| crystal | system | theory | remark | result |
|---|---|---|---|---|
| Mo(110) slab with a p(2×1) array of O adatoms in threefold-coordinated hollows (½ monolayer) | C atom (in C6H6, which has no bond to the surface; bonded to H and 2 C; one of 6 alike) of reacted (benzene)(1,3-cyclohexadiene)ruthenium (split into C6H8Ru (on Mo and O) and C6H6 (with no bond to the surface)), surface concentration Γ = 0.89 nm⁻² | PBEsol ΔSCF on r²SCAN+rVV10 geometries | its lab check passed, but had no case like this; other products may be lower; a charge-transfer final state, so the main line may lie higher | C 1s core-level binding energy relative to E_F (calibrated against one experimental peak) 284.24 eV |
| α-quartz SiO2(0001) with 9.7 geminal silanols per nm² | C atom (in C12H31N4W; bonded to 3 H and N; C-N 1.45 Å; one of 2 alike) of reacted W(NtBu)2(NMe2)2 (turned into C12H31N4W (with H from the slab, on O)), coverage 0.70 per nm² | PBEsol ΔSCF on r²SCAN+rVV10 geometries | its lab check passed, but had no case like this; other products may be lower | C 1s BE (vs. E_vac of the adsorbate-free surface, one-point calibration to experiment) 290.53 eV |
| bare (0001)-oriented ruthenium surface | C atom (in C6H18N3Ti; bonded to 3 H and N; C-N 1.44 Å) of the adsorbed product of the step Ti(NMe2)4 → Ti(NMe2)3* + NMe2*, surface concentration Γ = 0.99 nm⁻² | PBEsol ΔSCF on r²SCAN+rVV10 geometries | its lab check passed, but had no case like this; the product may have lower forms; the hole is probably overscreened in this small cell | C 1s core-level binding energy relative to E_F (calibrated against one experimental peak) 285.45 eV |